Crystal, Space group, Functional, Remark, Result, experiment
HoCuS2, Pnma, r2SCAN meta-GGA, -, largest phonon frequency in the Brillouin zone 371 1/cm; highest zone-center longitudinal optical phonon frequency 371 1/cm; mean phonon frequency 176 1/cm; Θ_D from the first moment of the phonon DOS 338 K; maximum phonon gap 43 1/cm; zero-point energy 32.8 meV per atom, -
Ag2Cr2O7, C2/m, r2SCAN meta-GGA, -, largest phonon frequency in the Brillouin zone 979 1/cm; highest zone-center longitudinal optical phonon frequency 975 1/cm; mean phonon frequency 352 1/cm; Θ_D from the first moment of the phonon DOS 676 K; maximum phonon gap 305 1/cm; zero-point energy 65.5 meV per atom, -
Ni2CuTeO6, P1, r2SCAN+U, -, largest phonon frequency in the Brillouin zone 719 1/cm; highest zone-center longitudinal optical phonon frequency 719 1/cm; mean phonon frequency 363 1/cm; Θ_D from the first moment of the phonon DOS 697 K; maximum phonon gap 13 1/cm; zero-point energy 67.6 meV per atom, -
TaSr2Li3N4, Pnnm, r2SCAN meta-GGA, -, largest phonon frequency in the Brillouin zone 826 1/cm; mean phonon frequency 346 1/cm; Θ_D from the first moment of the phonon DOS 663 K; maximum phonon gap 64 1/cm; zero-point energy 64.3 meV per atom; specific isochoric heat capacity c_v at T = 298 K 0.446 J/g·K, -
CrMn3Mg2S8, C2/m, r2SCAN meta-GGA, -, largest phonon frequency in the Brillouin zone 387 1/cm, -
ZrU2S5, Pnma, r2SCAN meta-GGA, "may be too low, without LO-TO splitting", largest phonon frequency in the Brillouin zone 344 1/cm, -
cubic perovskite MgKF3, -, r2SCAN meta-GGA, -, largest phonon frequency in the Brillouin zone 567 1/cm; highest zone-center longitudinal optical phonon frequency 567 1/cm; mean phonon frequency 265 1/cm; Θ_D from the first moment of the phonon DOS 509 K; maximum phonon gap 0 1/cm; zero-point energy 49.4 meV per atom, "Debye temperature = 557 K (cubic perovskite, 298 K, from elastic constants, from room-temperature elastic constants, Hill average, ultrasonic pulse)"
BiSbO3, Pnnm, r2SCAN+rVV10, -, largest phonon frequency in the Brillouin zone 827 1/cm; highest zone-center longitudinal optical phonon frequency 827 1/cm; mean phonon frequency 287 1/cm; Θ_D from the first moment of the phonon DOS 551 K; maximum phonon gap 94 1/cm; zero-point energy 53.4 meV per atom, -
orthorhombic GeS2, Fdd2, r2SCAN+rVV10, -, largest phonon frequency in the Brillouin zone 442 1/cm; highest zone-center longitudinal optical phonon frequency 442 1/cm; mean phonon frequency 236 1/cm; Θ_D from the first moment of the phonon DOS 453 K; maximum phonon gap 107 1/cm; zero-point energy 44.0 meV per atom, GeS2 (amorphous): Debye temperature = 170 K (low-temperature limit)
CoK2S2, Ibam, r2SCAN+rVV10, -, largest phonon frequency in the Brillouin zone 327 1/cm; highest zone-center longitudinal optical phonon frequency 324 1/cm; mean phonon frequency 163 1/cm; Θ_D from the first moment of the phonon DOS 314 K; maximum phonon gap 66 1/cm; zero-point energy 30.4 meV per atom, -
ordered Zr0.5Ti0.5S3, Pm, r2SCAN+rVV10, -, largest phonon frequency in the Brillouin zone 578 1/cm; highest zone-center longitudinal optical phonon frequency 575 1/cm; mean phonon frequency 246 1/cm; Θ_D from the first moment of the phonon DOS 472 K; maximum phonon gap 136 1/cm; zero-point energy 45.7 meV per atom, -
AlF3, Cmcm, r2SCAN meta-GGA, -, largest phonon frequency in the Brillouin zone 797 1/cm; highest zone-center longitudinal optical phonon frequency 797 1/cm; mean phonon frequency 388 1/cm; Θ_D from the first moment of the phonon DOS 745 K; maximum phonon gap 0 1/cm; zero-point energy 72.2 meV per atom, -
YS2, P2_1/c, r2SCAN meta-GGA, -, largest phonon frequency in the Brillouin zone 399 1/cm; mean phonon frequency 206 1/cm; Θ_D from the first moment of the phonon DOS 395 K; maximum phonon gap 55 1/cm; zero-point energy 38.3 meV per atom; specific isochoric heat capacity c_v at T = 298 K 0.446 J/g·K, -
RePbO4Cl, Pmn2_1, r2SCAN meta-GGA, -, largest phonon frequency in the Brillouin zone 1021 1/cm; highest zone-center longitudinal optical phonon frequency 1007 1/cm; mean phonon frequency 316 1/cm; Θ_D from the first moment of the phonon DOS 606 K; maximum phonon gap 489 1/cm; zero-point energy 58.7 meV per atom, -
RuInO4, P2/c, r2SCAN meta-GGA, -, largest phonon frequency in the Brillouin zone 768 1/cm; mean phonon frequency 370 1/cm; Θ_D from the first moment of the phonon DOS 710 K; maximum phonon gap 23 1/cm; zero-point energy 68.8 meV per atom; specific isochoric heat capacity c_v at T = 298 K 0.403 J/g·K, -
IrAg2LaO6, P2_1/c, r2SCAN meta-GGA, "has imaginary modes; may be too low, without LO-TO splitting", largest phonon frequency in the Brillouin zone 713 1/cm, -